Calculated properties

At the r²SCAN level, LaTaN2O in Fmmm (+1.5% uniaxial strain along [100]) shows a distance from O to its farthest first-shell neighbor of 2.065 angstrom and a mean transverse normal strain of -0.311 %. According to r²SCAN, monoclinic ordered KTa0.5Nb0.5O3 in Cm, monoclinic (-1% uniaxial strain along [001]) has a distance from O to its farthest first-shell neighbor of 2.153 angstrom. According to HSE, monoclinic MgBi2O4 (magnesium bismuth oxide) in C2/m, monoclinic (at 1.5 GPa) has a distance from O to its farthest first-shell neighbor of 2.329 angstrom and a volumetric change of -3.208 %. According to r²SCAN, Ba2LaIrO6 in C2/m (-1% biaxial strain in the (001) plane) has a distance from O to its farthest first-shell neighbor of 1.975 angstrom and a perpendicular strain ε⊥ along the (001) normal of 1.242 %. According to r²SCAN, monoclinic CuNbO3 (copper niobium oxide) in P21/c, monoclinic (+2% biaxial strain in the (001) plane) has a distance from O to its farthest first-shell neighbor of 2.178 angstrom and a perpendicular strain ε⊥ along the (001) normal of -2.422 %. According to rVV10, triclinic C10H22MgN4O16P4 in P-1, triclinic (at 2 GPa) has a distance from O to its farthest first-shell neighbor of 1.802 angstrom and a volumetric change of -6.336 %. According to r²SCAN, orthorhombic La2CuO4 (lanthanum copper oxide) in Cmce, orthorhombic (-1% biaxial strain in the (001) plane) has a distance from O to its farthest first-shell neighbor of 2.710 angstrom and a perpendicular strain ε⊥ along the (001) normal of 1.238 %. According to HSE, orthorhombic ordered Hf0.25Ti0.75O2 in Immm, orthorhombic has a distance from O to its farthest first-shell neighbor of 2.063 angstrom. At the r²SCAN+D3(BJ) level, orthorhombic C6H6O7 in P212121, orthorhombic shows a distance from O to its farthest first-shell neighbor of 1.426 angstrom. At the r²SCAN level, calcium ferrite-type CaAl2O4 in Pnma (+1.5% biaxial strain in the (001) plane) shows a distance from O to its farthest first-shell neighbor of 2.024 angstrom and a perpendicular strain ε⊥ along the (001) normal of -0.935 %. At the r²SCAN level, monoclinic ordered Zr0.5Ti0.5O2 in P2/c, monoclinic (-2% biaxial strain in the (010) plane) shows a distance from O to its farthest first-shell neighbor of 1.934 angstrom and a perpendicular strain ε⊥ along the (010) normal of 2.357 %. According to HSE06+D3, monoclinic C5H5NO3S in P21/c, monoclinic (at 6 GPa) has a distance from O to its farthest first-shell neighbor of 1.450 angstrom and a volumetric change of -16.44 %. At the r²SCAN level, Pb2ZrSnO6 in Pm (+0.75% biaxial strain in the (001) plane) shows a distance from O to its farthest first-shell neighbor of 2.202 angstrom and a perpendicular strain ε⊥ along the (001) normal of -0.588 %. According to r²SCAN+D3(BJ), triclinic C6H6N2O2Te in P-1, triclinic has a distance from O to its farthest first-shell neighbor of 1.249 angstrom. At the r²SCAN level, wadsleyite (Mg2SiO4) in Imma, orthorhombic (at 10 GPa) shows a distance from O to its farthest first-shell neighbor of 1.999 angstrom and a volumetric change of -4.989 %. According to r²SCAN, triclinic CdBiAsO5 in P-1, triclinic (+1.5% biaxial strain in the (001) plane) has a distance from O to its farthest first-shell neighbor of 2.455 angstrom and a perpendicular strain ε⊥ along the (001) normal of -0.897 %. At the HSE06+D3 level, orthorhombic CO2 in Pnma, orthorhombic (at 3 GPa) shows a distance from O to its farthest first-shell neighbor of 1.161 angstrom and a volumetric change of -19.40 %. According to r²SCAN, Sr2Cu2O5 in Pbam has a distance from O to its farthest first-shell neighbor of 2.084 angstrom. According to r²SCAN+D3(BJ), C18H10Cl2O2S2 in P-1 (at 8 GPa) has a distance from O to its farthest first-shell neighbor of 1.225 angstrom and a volumetric change of -21.31 %. At the r²SCAN level, y-Y2Si2O7 (+1% biaxial strain in the (001) plane) shows a distance from O to its farthest first-shell neighbor of 1.679 angstrom and a perpendicular strain ε⊥ along the (001) normal of -0.672 %. According to r²SCAN, orthorhombic LiMgFeO3 (lithium magnesium iron oxide) in Imm2, orthorhombic (+1.5% uniaxial strain along [001]) has a distance from O to its farthest first-shell neighbor of 2.273 angstrom and a mean transverse normal strain of -0.239 %. At the r²SCAN level, monoclinic Pb2Hf2ZrO8 (lead hafnium zirconium oxide) in C2/m, monoclinic (at 5 GPa) shows a distance from O to its farthest first-shell neighbor of 2.358 angstrom and a volumetric change of -5.393 %. At the HSE level, triclinic ordered ZnSi0.75Ge0.25O3 in P-1, triclinic (at 2.5 GPa) shows a distance from O to its farthest first-shell neighbor of 2.159 angstrom and a volumetric change of -0.920 %. At the r²SCAN level, monoclinic ordered Al0.5Ga0.5NbO4 in Cm, monoclinic (+1% uniaxial strain along [001]) shows a distance from O to its farthest first-shell neighbor of 2.209 angstrom and a mean transverse normal strain of -0.297 %.